DFT results

[HISS+SOC] GaAl5(11-20) slab (P-6m2, no. 187), 8.5 Å slab: calculated VBM–CBM gap = 0.00 eV
[HISS+SOC] Ti2Mo2C3 (P-1, no. 2): calculated VBM–CBM gap = 0.00 eV
[HSE06] IrCoGe4(1 0 1) slab (P4/mmm, no. 123), 6.6 Å slab: calculated VBM–CBM gap = 0.00 eV
[HSE06] MnCo3Ga2 (Cmmm): calculated VBM–CBM gap = 0.00 eV